{"compound": "gaseous Ru(CO)4(NCMe)", "system": "name: (acetonitrile)tetracarbonylruthenium", "method": "G0W0@ωB97X-D3(BJ)//ωB97X-D3(BJ)", "remark": "not checked against measurements", "negative of the energy of occupied level 1 relative to vacuum, counted from the highest, degenerate levels grouped [eV]": 7.5, "negative of the energy of occupied level 2 relative to vacuum, counted from the highest, degenerate levels grouped [eV]": 9.2, "negative of the energy of occupied level 3 relative to vacuum, counted from the highest, degenerate levels grouped [eV]": 13.8, "negative of the energy of occupied level 4 relative to vacuum, counted from the highest, degenerate levels grouped [eV]": 14.4, "negative of the energy of occupied level 5 relative to vacuum, counted from the highest, degenerate levels grouped [eV]": 15.1, "negative of the energy of occupied level 6 relative to vacuum, counted from the highest, degenerate levels grouped [eV]": 15.5}
{"compound": "vapor-phase abstraction reaction of (ethylcyclopentadienyl)dicarbonylrhodium with OH to Rh(cyclo[C(CH2CH2)CHCHCHCH])(CO)2 + H2O", "method": "r2SCAN-D4//ωB97X-D3(BJ)", "remark": "the same calculation in ωB97M-V missed its lab check on transition metals' reaction enthalpies", "molar reaction enthalpy ΔrH at T = 298 K [kJ mol⁻¹]": -75.9}
{"compound": "amorphous multicomponent oxide with In, Ga and Zn cations in a mole ratio of 2:1:1", "system": "O atom (neighbours In at 2.15 Å (which has 5 O), In at 2.23 Å (5 O), In at 2.27 Å (6 O), In at 2.27 Å (6 O)), defect-free, melt-quenched sample 7, broadened by 1 eV, energy scale aligned to the experimental peak of ZnO", "method": "r2SCAN with a full core hole", "remark": "not checked against measurements; a learned potential made the glass", "O K-edge absorption cross section at the 1st of 3 peaks [Mb]": 1.14, "peak absorption cross section at the oxygen K edge (2nd peak out of 3) [Mb]": 0.77, "oxygen K-edge X-ray absorption cross section at peak 3 of 3 [Mb]": 0.70}
{"compound": "breaking of the silicon–germanium bond of Si(OH)3-GeH3, a cluster mimicking SiGe, by the F⁻ anion with the NH4⁺ cation in water", "system": "3 additional explicit water molecules, 1 M preassociated etchant, associative pathway", "method": "ωB97M-V/SMD//B3LYP-D4", "remark": "this method missed its lab check", "relative Gibbs energy of the pre-reactive complex (25 °C, separated reactants as zero) [kJ mol⁻¹]": 15.4, "Gibbs free energy change at 25 °C from the separated reactants to transition state 1 (Si-F bond-forming step) [kJ mol⁻¹]": 29.6, "Gibbs free energy of the first intermediate (adduct) relative to the separated reactants at 25 °C [kJ mol⁻¹]": 21.6, "Gibbs free energy of TS2 (Si–Ge bond cleavage) relative to the separated reactants at 25 °C [kJ mol⁻¹]": 32.1, "G_rel of intermediate 2 after bond scission and attachment of a new group to the center (25 °C, reference: separated reactants) [kJ mol⁻¹]": 6.2, "Gibbs free energy of TS3 (H transfer) relative to the separated reactants at 25 °C [kJ mol⁻¹]": 17.5}
{"compound": "H/Ge(111)", "system": "reaction CH3(g) + H* → CH4(g) (abstraction by a radical) at a surface Ge atom, A = 1.25 nm² per surface cell", "method": "HSE06-D3(BJ)//r2SCAN+rVV10", "remark": "not checked against measurements", "reactant adsorption energy (negative if bound) [eV]": -0.11, "reaction energy from separated reactants to separated products [eV]": -1.61}
{"compound": "reaction Mo((CH3)3CN)2(N(CH3)2)2(g) + 2/3 Si3H8(g) → MoSi2(s) + 2 (CH3)3CNH2(g) + 2 CH3NCH2(g) + 5/3 H2(g)", "method": "RPBE//rev-vdW-DF2", "remark": "this method missed its lab check, putting depositions too far uphill", "reaction energy from total electronic energies [eV]": -1.23, "reaction free energy at 200 °C with each gas at 1 bar [eV]": -3.69, "reaction free energy at 300 °C with each gas at 1 bar [eV]": -4.19, "reaction free energy at 400 °C with each gas at 1 bar [eV]": -4.69}
{"compound": "thermal ALD Ru on Ru(10-11), pulse sequence Ru(C5H5)(CO)2(C2H5) → NH3", "system": "doses: 10 Pa for 2 s then 100 Pa for 10 s, with 5 s purges", "method": "a mean-field microkinetic model on r2SCAN+rVV10//rev-vdW-DF2 (worse than guessing on published processes)", "remark": "this model missed its lab check; the model has no sink for the precursor's carbon, so any that stays limits growth; self-limited growth, with solid C favoured", "net areal density of Ru atoms added per cycle at 400 °C [atoms/nm²]": 1.5}
{"compound": "α-cristobalite SiO2(101) with 4.9 single silanols per nm²", "system": "surface O atom (bonded to H and Si, and to Hf of the adsorbate; donating an H bond to O; level with the adsorbate-free surface's top heavy atom) beside the adsorbed product of the step O-HfCl3* + H → O-HfCl2* + HCl (earlier: HfCl4 binds at O-H and loses Cl as HCl), coverage 0.61 per nm²", "method": "r2SCAN ΔSCF on r2SCAN+rVV10 geometries", "remark": "its lab check passed, but had no case like this; the product may have lower forms", "EB(O 1s) (adsorbate-free surface E_vac = 0, calibrated to one experimental line) [eV]": 539.40, "O 1s core-level shift with respect to the substrate line [eV]": 1.43, "initial-state part of BE(O 1s) − BE(substrate O 1s) [eV]": 1.37, "screening component of the substrate-referenced oxygen 1s binding-energy shift [eV]": 0.06}
{"compound": "glassy In2O3", "system": "O atom (bonded to 4 In at 2.13 to 2.20 Å), quenched, defect-free, sample ID 7", "method": "HSE06 on r2SCAN geometries", "remark": "such values missed their lab check; a learned potential made the glass", "C_Q(¹⁷O) [MHz]": -1.18}
{"compound": "o-hafnium(IV) oxide", "space_group": "Pca2_1", "system": "Al-on-Hf substitution paired with H at an interstitial site (Al_Hf–H_i), charge +1, spin 1/2, about C1 symmetry, nucleus: Hf with 7 O at 2.08 to 2.28 Å, 3.46 Å from the atom with the most spin", "method": "DD-PBE0 on HSE06 geometries", "remark": "a lower, rearranged state exists; the electron may be partly the host's own", "atomic spin population (Voronoi partitioning) [electrons]": -0.003}
{"compound": "bare Rh(111)", "system": "ordered monolayer of the phosphonic acid C18H39O3P (R-PO(OH)2 → RPO3* + H2, R = octadecyl), 4.02 molecules per nm², 1 per cell", "method": "rev-vdW-DF2", "remark": "not checked against measurements", "grafting energy per molecule from the vapour onto the ungrafted surface (favourable when negative) [eV]": -2.29, "grafting energy per unit area from the vapour onto the ungrafted surface (negative = favourable) [eV/nm²]": -9.2, "Φ_bare [eV]": 5.47}
{"compound": "Ti-doped tetragonal Hf0.25Zr0.75O2 (P42/nmc) with 6.25% of the cation sites substituted", "system": "zero stress, one Zr23Hf7Ti2O64 special quasirandom structure (SQS)", "method": "DFT-r2SCAN", "remark": "not checked against measurements; the cell is held, and may deform if free", "ε∞ (mean)": 5.05}
{"compound": "clean TiN(100) surface", "system": "one impact of a neutral 50 eV Ar atom, along the surface normal, aimed 0.1 Å off the outermost atom (N), line of flight 0.10 Å from N at the top and 0.10 Å from Ti 2.2 Å down from the top, substrate at 0 K, depths positive below the host's highest atom, negative above", "method": "r2SCAN molecular dynamics", "remark": "one trajectory, not a mean", "rise in potential energy 0.8 fs into the simulation [eV]": -0.03, "rise in potential energy 5 fs into the simulation [eV]": 0.10, "rise in potential energy 9.2 fs into the simulation [eV]": 1.26, "rise in potential energy 13.5 fs into the simulation [eV]": 7.23, "rise in potential energy 18.4 fs into the simulation [eV]": 16.81, "rise in potential energy 20.7 fs into the simulation [eV]": 20.25}
{"compound": "FE Hf0.5Zr0.5O2(111) (Pca2_1) between (111)-oriented platinum plates with no voltage across them", "system": "6 cation planes thick, ordered alloy, fcc Pt strained to fit the film, abrupt single-domain model, polarization counted from cubic fluorite, with Y in place of all the outermost cations and 1/2 O removed for each outermost cation at its top interface, polarized away from the top interface", "method": "LDA on r2SCAN+rVV10 geometries", "remark": "not checked against measurements; an electrode reconstructed in the reference capacitor", "n-type Schottky barrier shift at the top interface with respect to the stoichiometric case [eV]": 0.92}
{"compound": "amorphous indium zinc oxide with an atomic In:Zn ratio of 2:1", "system": "Zn atom (bonded to 5 O at 2.00 to 2.11 Å), quenched, defect-free, sample ID 6", "method": "DFT-r2SCAN", "remark": "such values missed their lab check; a learned potential made the glass", "⁶⁷Zn NQCC (C_Q) [MHz]": 11.8, "electric-field-gradient (EFG) asymmetry η": 0.41}
{"compound": "amorphous multicomponent oxide with In, Ga and Zn cations in a mole ratio of 3:2:1", "system": "In atom (neighbours O at 2.13, 2.13, 2.14, 2.16, 2.17 and 2.35 Å; nearest metal Ga at 2.98 Å; 2.5 Å from the defect) at interstitial H (charge +1; as a hydroxyl; nearest metals In at 2.5 Å, In at 2.5 Å, In at 2.6 Å, In at 3.1 Å and Ga at 3.3 Å)", "method": "HSE06 ΔSCF on r2SCAN geometries", "remark": "not checked against measurements; a learned potential made the glass; without the cell's charged background, about 0.2 eV higher per unit of positive charge", "indium 3d core-level binding energy minus its mean value in the film without defects [eV]": 0.03}
{"compound": "α-AlF3(01-12) at the hexacoordinated surface site", "system": "reaction Al* + 3 F* + 3 CH4(g) → Al vacancy + Al(CH3)3(g) + 3 HF(g) at a top Al atom (originally bonded to 6 F), surface area of 1.92 nm² per cell", "method": "ωB97M-V//r2SCAN+rVV10", "remark": "r2SCAN+rVV10 missed its lab check on which materials etch", "overall reaction energy, normalised to the number of atoms removed [eV]": 11.31}
{"compound": "cyclo[CH(SiI)CHCHCHCH]* → cyclo[CH(Si)CHCHCHCH]* + I* over Si-terminated HfSi(210) in the b < c < a axis setting", "method": "harmonic transition-state theory on optB88-vdW//rev-vdW-DF2", "remark": "the same calculation in rev-vdW-DF2 missed its lab check on barriers", "log10 of the forward rate constant in s⁻¹ at 200 °C": 10.0, "log10 of the forward rate constant in s⁻¹ at 300 °C": 10.4, "log10 of the forward rate constant in s⁻¹ at 400 °C": 10.7, "base-10 logarithm of the per-site reverse rate constant in s⁻¹ at 300 °C and unit coverages": 12.6}
{"compound": "ditungsten nitride", "space_group": "I4_1/amd", "system": "Zr-on-W substitution (Zr_W)", "method": "DFT-r2SCAN", "partial charge on zirconium from Bader analysis [e]": 1.59, "atomic magnetic moment of zirconium [μ_B]": 0, "relaxation volume [Å^3]": 4.8, "d_min(Zr-N) [angstrom]": 2.20}
{"compound": "aqueous conversion of [VO(C6H6O7)(OH)(H2O)] (distorted octahedral, singlet, ligand bound by 1 alcohol O and 2 carboxyl O, protonated at carboxyl O ×2) to [VO(C6H7O7)(OH)2] (octahedral, singlet, ligand bound by 1 alcohol OH and 2 carboxyl O, protonated at carboxyl O ×2 and coordinated alcohol O)", "system": "balanced by liquid water; ligand, in any protonation state: citrate", "method": "r2SCAN-D4/SMD//B3LYP-D4 with no outer waters", "remark": "not checked against measurements", "ΔG°(25 °C) [kJ mol⁻¹]": 12.9}
{"compound": "interstitial O near the interface of amorphous Al2O3 on β-Ga2O3(-201)", "system": "4.2 Å into the β-Ga2O3 from interface 1, bonded to 2 O at charge +2, bonded to 3 Ga at charge -2, Fermi level at the VBM of β-Ga2O3, against O2 molecules", "method": "HISS", "remark": "one site in one model; not converged with the cell's size; not checked against measurements", "E^f (q = -2) [eV]": 9.98}
{"compound": "amorphous multicomponent oxide with In, Ga and Zn cations in a mole ratio of 5:1:6", "system": "O atom (bonded to 2 In and 2 Zn; 3.52 Å from the defect) at interstitial H (charge +1; as a hydroxyl; nearest metals Zn at 2.4 Å, In at 2.5 Å, In at 2.6 Å, In at 2.7 Å and In at 3.0 Å)", "method": "HSE06 on r2SCAN geometries", "remark": "such values missed their lab check; a learned potential made the glass; the structure isn't a minimum in HSE06", "C_Q(¹⁷O) [MHz]": 3.50}
{"compound": "initially unpassivated palladium (111) surface with oxygen adsorbed to an areal density of 7.6 atoms/nm²", "system": "reaction O(g) → O(surface), surface area of 0.79 nm² per cell", "method": "RPBE//r2SCAN+rVV10", "remark": "r2SCAN+rVV10 missed its lab check; a rebuilt layer, which a real surface needn't reach; its electronic state is in doubt; r2SCAN+rVV10's magnetism here may be an artefact", "mean energy of reaction for building up this coverage from zero [eV]": -3.43}
{"compound": "hexagonal lanthanum sesquioxide", "system": "N-on-O substitution paired with a N-on-O substitution (N_O–N_O), charge -1, spin 1/2, on the O site with 6 La at a mean 2.73 Å and the O site with 4 La at a mean 2.39 Å, about Cs symmetry, nucleus: La with 6 O at 2.35 to 2.74 Å and 1 N at 2.74 Å, 2.74 Å from the atom with the most spin, mean of 2 alike", "method": "DD-PBE0 on HSE06 geometries", "remark": "this charge is never the stable one", "atomic spin population (Voronoi partitioning) [electrons]": 0.012}